Simulation summary

r2SCAN meta-GGA gives dilute O substituting for N (O_{N}) in rock salt NNb (remark: with a chemical potential of -1.78 eV for the replaced atom) a solution enthalpy referenced to the pure solute element of -3.33 eV.

r2SCAN meta-GGA gives dilute-limit Al incorporation in europium cobalt arsenide (EuCo2As2) in I4/mmm, #139 (remark: it replaces As; with a chemical potential of -0.58 eV for the replaced atom) a solution enthalpy referenced to the pure solute element of 0.33 eV.

r2SCAN meta-GGA gives dilute-limit Sb incorporation in tetragonal O3RuSr in I4/mcm, #140 (remark: it replaces Ru; with a chemical potential of -1.12 eV for the replaced atom) a solution enthalpy referenced to the pure solute element of -2.09 eV.

r2SCAN meta-GGA predicts that dilute-limit Co incorporation in niobium nitride (Nb5N6) in P63/mcm, #193 (remark: it replaces Nb; with a chemical potential of -1.92 eV for the replaced atom) has a solution enthalpy referenced to the pure solute element of -0.03 eV.

r2SCAN meta-GGA predicts that dilute-limit Ti incorporation in AlCCr2 MAX phase in P63/mmc, #194 (remark: it replaces Cr; with a chemical potential of -0.06 eV for the replaced atom) has a solution enthalpy referenced to the pure solute element of -1.07 eV.

r2SCAN meta-GGA gives a dilute La solute in C40 TaSi2 in P6222 (remark: it replaces Ta; with a chemical potential of -1.38 eV for the replaced atom) a solution enthalpy referenced to the pure solute element of 3.04 eV.

r2SCAN meta-GGA gives a dilute Al solute in Co2Ta9S6 in P-62m (remark: it replaces Co; with a chemical potential of -0.43 eV for the replaced atom) a solution enthalpy referenced to the pure solute element of -0.20 eV.

r2SCAN meta-GGA predicts that a dilute Y solute in ZrFe4P2 in P42/mnm (remark: it replaces Zr; with a chemical potential of -2.09 eV for the replaced atom) has a solution enthalpy referenced to the pure solute element of -2.13 eV.

r2SCAN meta-GGA predicts that dilute-limit Zn incorporation in YCuAl intermetallic in P-62m, #189 (remark: it replaces Cu; with a chemical potential of -0.52 eV for the replaced atom) has a solution enthalpy referenced to the pure solute element of -0.71 eV.

r2SCAN meta-GGA gives dilute-limit Ru incorporation in FeAl6 intermetallic in Cmcm, #63 (remark: it replaces Fe; with a chemical potential of -0.94 eV for the replaced atom) a solution enthalpy referenced to the pure solute element of -2.41 eV.

r2SCAN meta-GGA predicts that a dilute Au solute in tetragonal WSi2 in I4/mmm (remark: it replaces Si; with a chemical potential of -0.46 eV for the replaced atom) has a solution enthalpy referenced to the pure solute element of 2.41 eV.

r2SCAN meta-GGA gives dilute-limit Ga incorporation in ZrIn3 intermetallic in I4/mmm, #139 (remark: it replaces In; with a chemical potential of -0.13 eV for the replaced atom) a solution enthalpy referenced to the pure solute element of -0.37 eV.

r2SCAN meta-GGA gives dilute-limit Al incorporation in cobalt boride (Co2B) in I4/mcm, #140 (remark: it replaces Co; with a chemical potential of 0.0 eV for the replaced atom) a solution enthalpy referenced to the pure solute element of -0.53 eV.

r2SCAN meta-GGA predicts that dilute-limit Bi incorporation in B2 AlRu (remark: it replaces Al; with a chemical potential of -1.42 eV for the replaced atom) has a solution enthalpy referenced to the pure solute element of 1.61 eV.

r2SCAN meta-GGA predicts that dilute-limit Sr incorporation in tungsten iron phosphide (WFe2P12) in Pbcn, #60 (remark: it replaces W; with a chemical potential of -1.56 eV for the replaced atom) has a solution enthalpy referenced to the pure solute element of 2.01 eV.

r2SCAN meta-GGA predicts that dilute-limit Cr incorporation in nickel platinum silicide (NiPtSi2) in P21/m, #11 (remark: it replaces Ni; with a chemical potential of -0.9 eV for the replaced atom) has a solution enthalpy referenced to the pure solute element of -0.18 eV.

r2SCAN meta-GGA predicts that dilute-limit S incorporation in niobium arsenide (NbAs) in I41md, #109 (remark: it replaces As; with a chemical potential of -1.25 eV for the replaced atom) has a solution enthalpy referenced to the pure solute element of -1.88 eV.

r²SCAN+rVV10 gives dilute-limit Fe incorporation in terbium antimonide (Tb4Sb3) in I-43d, #220 (remark: it replaces Sb; with a chemical potential of -2.51 eV for the replaced atom) a solution enthalpy referenced to the pure solute element of 1.02 eV.

r²SCAN+rVV10 predicts that dilute-limit Cr incorporation in Sb4Te3 in R-3m, #166 (remark: it replaces Sb; with a chemical potential of 0.0 eV for the replaced atom) has a solution enthalpy referenced to the pure solute element of -0.51 eV.

r2SCAN meta-GGA gives dilute-limit Ag incorporation in GeNi4Si3 in P21/m, #11 (remark: it replaces Si; with a chemical potential of -0.31 eV for the replaced atom) a solution enthalpy referenced to the pure solute element of 1.26 eV.

r2SCAN meta-GGA predicts that a dilute As solute in Ni3PtSi4 in P21/m (remark: it replaces Si; with a chemical potential of -0.31 eV for the replaced atom) has a solution enthalpy referenced to the pure solute element of 0.37 eV.

r2SCAN meta-GGA predicts that a dilute Ba solute in Pt in Fm-3m (remark: it replaces Pt) has a solution enthalpy referenced to the pure solute element of 1.45 eV, an E_sol at the solubility limit of 4.85 eV, a ΔV of 15.4 Å³ per solute atom and a strongest impurity–vacancy binding energy (vacancy on a neighbouring site) of 1.33 eV.

r2SCAN meta-GGA gives dilute-limit Cu incorporation in platinum germanide (PtGe2) in Pnnm, #58 (remark: it replaces Pt; with a chemical potential of -1.02 eV for the replaced atom) a solution enthalpy referenced to the pure solute element of 0.44 eV.

r2SCAN meta-GGA predicts that dilute-limit Ca incorporation in strontium gold silicide (SrAu2Si2) in I4/mmm, #139 (remark: it replaces Sr; with a chemical potential of -1.89 eV for the replaced atom) has a solution enthalpy referenced to the pure solute element of -1.79 eV.